Computed values

Formula, Case, Method, Remark, Result
clean p(2×2)-reconstructed Si(100) surface with asymmetric dimers, "band of the antisymmetric C-H stretch of CH3 bonded to Si (6 modes per cell) at the reacting site after the step SiMe3(NMe2) → SiMe3* + NMe2*, 1.2 nm² per periodic cell", r²SCAN+rVV10, the product may have lower forms, harmonic vibrational frequency of the band's lowest mode 3068 1/cm; ω_harm (highest mode of the band) 3110 1/cm; harmonic wavenumber ν̃ probed by a surface-normal electric field 3081 1/cm; harmonic wavenumber for an electric field parallel to the surface 3090 1/cm
F at the coincidence interface of Rh(111) with two sheets of graphene, "a single solute atom per 0.81 nm², 13:16 in-plane cell ratio, misoriented by 13.9°, graphene strained -1.6%/-1.6%", rev-vdW-DF2, "the same calculation in r2SCAN missed its lab check; an idealized interface, with no sites tried inside the graphene", "change in ideal cleavage energy per impurity atom with the impurity staying on graphene (Rice–Wang, negative if weakening) 1.15 eV"
MoO2Br2 (g) + 3 CH3CH(CH3)OH (g) = Mo (s) + 3 CH3C(CH3)O (g) + 2 HBr (g) + 2 H2O (g), -, RPBE//rev-vdW-DF2, "this method missed its lab check, putting depositions too far uphill", ΔE_rxn (electronic) 2.64 eV; reaction Gibbs energy at 200 °C with all gaseous species at partial pressures of 1 bar 0.00 eV; reaction Gibbs energy at 300 °C with all gaseous species at partial pressures of 1 bar -0.47 eV; reaction Gibbs energy at 400 °C with all gaseous species at partial pressures of 1 bar -0.93 eV
NH3* → NH2* + H* on Ru(0001) already carrying 7.9 × 10¹⁴ O adatoms/cm², slab cell with a surface area of 1.02 nm², harmonic transition-state theory on r²SCAN+rVV10//rev-vdW-DF2, the same calculation in rev-vdW-DF2 missed its lab check on clean surfaces' barriers, "base-10 logarithm of the forward reaction rate constant in s⁻¹ at 200 °C -4.4; base-10 logarithm of the forward reaction rate constant in s⁻¹ at 300 °C -1.2; base-10 logarithm of the forward reaction rate constant in s⁻¹ at 400 °C 1.0; log10 of the reverse rate coefficient in s⁻¹ per surface site at 300 °C, for unit coverages of the reacting species 4.9; log10(reaction probability per collision from the gas) at 300 °C, site blocking by the layer ignored -4.3"